PET-OMat-S (machine-learned potential) run on hexagonal Sc3NiAl3Si2 (P-62m, #189) finished: lowest zone-centre optic mode frequency (negative when imaginary) = 159.2 cm^-1
DFT-r2SCAN run on CoPt6Ni5 (Cmmm) finished: lowest zone-centre optic mode frequency (negative when imaginary) = -168.4 cm^-1
PET-OMAD-S (machine-learned potential) run on tetragonal BaAu2AgGa (I-4m2, #119) finished: lowest zone-centre optic mode frequency (negative when imaginary) = 40.18 cm^-1
DFT-PBEsol run on rhombohedral RuPt2Al4 (R-3m, #166) finished: lowest zone-centre optic mode frequency (negative when imaginary) = 92.93 cm^-1
PET-OMat-S (machine-learned potential) run on tetragonal FeIrPt6 (I4/mmm, #139) finished: lowest zone-centre optic mode frequency (negative when imaginary) = 74.78 cm^-1
DFT-PBEsol run on tetragonal Hf2Ni2Ga (P4/mbm, #127) finished: lowest zone-centre optic mode frequency (negative when imaginary) = 76.35 cm^-1
DFT-PBEsol run on tetragonal ScFeSi (P4/nmm, #129) finished: lowest zone-centre optic mode frequency (negative when imaginary) = 172.4 cm^-1
EAM (force field) run on orthorhombic MgZrCo (Cmcm, #63) (remark: doubtful: it relaxed to a cell whose proportions differ from the given one's by over 8%) finished: lowest zone-centre optic mode frequency (negative when imaginary) = 96.18 cm^-1
DFT-PBEsol run on monoclinic SrRhBi (P21/m, #11) finished: lowest zone-centre optic mode frequency (negative when imaginary) = 42.66 cm^-1
rVV10 run on PbBi2S4 (R-3m) finished: lowest zone-centre optic mode frequency (negative when imaginary) = 30.66 cm^-1
PET-OMat-S (machine-learned potential) run on tetragonal TiMo8 (I4/mmm, #139) finished: lowest zone-centre optic mode frequency (negative when imaginary) = 140.4 cm^-1
DFT-PBEsol run on tetragonal YCu4Al2 (I4/mmm, #139) finished: lowest zone-centre optic mode frequency (negative when imaginary) = 114.4 cm^-1
MACE-MPA-0 (machine-learned potential) run on hexagonal Ta2Ni3Al (P63/mmc, #194) finished: lowest zone-centre optic mode frequency (negative when imaginary) = 50.71 cm^-1
PET-OMAD-S (machine-learned potential) run on tetragonal BaYPt2 (P4/mmm, #123) finished: lowest zone-centre optic mode frequency (negative when imaginary) = 53.42 cm^-1
PET-OMAD-S (machine-learned potential) run on rhombohedral Y4Ag2InGa (R-3m, #166) finished: lowest zone-centre optic mode frequency (negative when imaginary) = 52.03 cm^-1
PET-OMat-S (machine-learned potential) run on Ta2MoPd (P4/mmm) finished: lowest zone-centre optic mode frequency (negative when imaginary) = 92.98 cm^-1
PET-OMAD-S (machine-learned potential) run on rhombohedral SnGe4S4Te (R3m, #160) finished: lowest zone-centre optic mode frequency (negative when imaginary) = 39.03 cm^-1
SevenNet-0 (machine-learned potential) run on Ru5Ni3 (P-6m2) finished: lowest zone-centre optic mode frequency (negative when imaginary) = 22.04 cm^-1
DFT-PBEsol run on InAlSe2 (I4/mcm) finished: lowest zone-centre optic mode frequency (negative when imaginary) = 27.45 cm^-1
MACE-MPA-0+D3(BJ) (machine-learned potential) run on AlIn2Se3 (P1) finished: lowest zone-centre optic mode frequency (negative when imaginary) = 41.40 cm^-1
MACE-MPA-0 (machine-learned potential) run on tetragonal Rh2CoAl3 (P4/mmm, #123) finished: lowest zone-centre optic mode frequency (negative when imaginary) = 108.9 cm^-1
DFT-PBEsol run on hexagonal ordered Ba0.5Sr0.5Au2 (P6/mmm, #191) finished: lowest zone-centre optic mode frequency (negative when imaginary) = 29.83 cm^-1
DFT-PBEsol run on monoclinic ordered In0.8Al0.2N (Cm, #8) finished: lowest zone-centre optic mode frequency (negative when imaginary) = 92.29 cm^-1
PET-OMat-S (machine-learned potential) run on tetragonal Au2In (I4/mcm, #140) finished: lowest zone-centre optic mode frequency (negative when imaginary) = 37.06 cm^-1